{"formula": "ScSbSeTe2", "case": "ultrathin sheet", "xc": "DFT-HSE06", "remark": "doubtful", "valence band maximum below the vacuum level [eV]": 6.09}